HSE06 on r2SCAN geometries gives the undissociated screw dislocation in Ge (germanium) (Fd-3m) (Burgers vector 1/2⟨110⟩, line along ⟨110⟩, core structure: glide set, reconstructed with a double period, dipole array with cores 20 Å apart) (remark: the same calculation in r2SCAN missed its lab check; the lowest core is split in two, so its energy depends on the cell) an E_core − E_core(lowest structure in r2SCAN) of 0.069 eV/Å.

DFT (r2SCAN) gives the perfect screw dislocation in BP (F-43m) (Burgers vector 1/2⟨110⟩, line along ⟨110⟩, core structure: shuffle set, in the middle of a six-membered ring, dipole array with cores 16 Å apart) (remark: this method missed its lab check; the lowest core is split in two, so its energy depends on the cell) an E_core − E_core(lowest structure in r2SCAN) of 0.387 eV/Å.

dielectric-dependent r2SCAN hybrid on r2SCAN geometries gives the edge-type threading dislocation in GaN (gallium nitride) (P6_3mc) (Burgers vector 1/3⟨11-20⟩, line along [0001], glide plane (1-100), core structure: 8 ring, dipole array with cores 18 Å apart) (remark: the same calculation in r2SCAN missed its lab check) an E_core − E_core(lowest structure in r2SCAN) of 0.128 eV/Å.

dielectric-dependent r2SCAN hybrid on r2SCAN geometries predicts that 30° Shockley partials in InP (indium phosphide) (F-43m) (Burgers vector 1/6⟨112⟩, line along ⟨110⟩, glide plane (111), core structure: glide set, unreconstructed, dipole array with cores 20 Å apart) (remark: the same calculation in r2SCAN missed its lab check; the cell has little or no gap, so it may not be converged; the structures' cores lie at unlike spacings) has a mean dislocation core energy difference from the lowest r2SCAN structure, averaged over In and P cores of 0.075 eV/Å.

DFT (r2SCAN) gives 30° Shockley partials in BAs (boron arsenide) (F-43m) (Burgers vector 1/6⟨112⟩, line along ⟨110⟩, glide plane (111), core structure: shuffle set, without the glide set's core column, dipole array with cores 16 Å apart) (remark: this method missed its lab check; the structures' cores lie at unlike spacings) a mean dislocation core energy difference from the lowest r2SCAN structure, averaged over As and B cores of 0.624 eV/Å.

DFT (r2SCAN) gives the perfect screw dislocation in GaSb (F-43m) (Burgers vector 1/2⟨110⟩, line along ⟨110⟩, core structure: shuffle set, in the middle of a six-membered ring, dipole array with cores 21 Å apart) (remark: this method missed its lab check; the lowest core is split in two, so its energy depends on the cell) an E_core − E_core(lowest structure in r2SCAN) of 0.103 eV/Å.

HSE06 on r2SCAN geometries gives the intrinsic Frank partial in C (carbon) (Fd-3m) (Burgers vector 1/3⟨111⟩, line along ⟨110⟩, fault plane (111), core structure: 5/7 ring, with every atom fourfold, dipole array with cores 11 Å apart) (remark: the same calculation in r2SCAN missed its lab check; the structures' cores lie at unlike spacings) an E_core − E_core(lowest structure in r2SCAN) of 0.265 eV/Å.

dielectric-dependent r2SCAN hybrid on r2SCAN geometries gives the edge-type threading dislocation in AlN (aluminum nitride) (P6_3mc) (Burgers vector 1/3⟨11-20⟩, line along [0001], glide plane (1-100), core structure: open 10 ring, dipole array with cores 18 Å apart) (remark: the same calculation in r2SCAN missed its lab check; depends a little on where the elastic correction puts the line; microscopy shows another core structure; its two lowest structures tie in other cells; the structures' cores lie at unlike spacings) an E_core − E_core(lowest structure in r2SCAN) of 0.185 eV/Å.

dielectric-dependent r2SCAN hybrid on r2SCAN geometries gives the intrinsic Frank partial in GaAs (gallium arsenide) (F-43m) (Burgers vector 1/3⟨111⟩, line along ⟨110⟩, fault plane (111), core structure: 5/7 ring, with every atom fourfold, dipole array with cores 17 Å apart) (remark: the same calculation in r2SCAN missed its lab check; the cell has little or no gap, so it may not be converged; an electronic state is unsure) a mean dislocation core energy difference from the lowest r2SCAN structure, averaged over As and Ga cores of 0.217 eV/Å.